DFT results

Ba2CaAu3Sn4 (space group P-4m2); r2SCAN; bandgap calculated with spin–orbit coupling (SOC) 0.00 eV